1. reaction of Si(NH2)2(OH)-NHSiH3 (cluster model of silicon nitride) with acetic acid in water that cleaves the Si-N bond, 3 further explicit waters, etchant at 1 mol/L, an alternative to the lowest path found, associative path: ωB97M-V/C-PCM//B3LYP-D4 (remark: this method missed its lab check; ωB97M-V's Si-N barriers are far below those from measured etch rates) ΔG‡ at 25 °C (maximum rise in G from the reactants or any prior minimum) 68.6 kJ mol⁻¹
2. Sn–O bond cleavage in Sn(OH)2F-OSn(OH)3 (a cluster model of SnO2) by HF in aqueous solution, 3 further explicit waters, etchant at 1 mol/L, a path on which the metal first binds the new group: r²SCAN-D4/SMD//B3LYP-D4 (remark: this method missed its lab check; the metal has fewer neighbors than in many solids, so may react far more easily than its film; the metal may hold too few waters; ωB97M-V's barriers on metals are below measured ones; forms with a further bridge, which can be much lower, were left out) ΔG‡ at 25 °C (maximum rise in G from the reactants or any prior minimum) 56.0 kJ mol⁻¹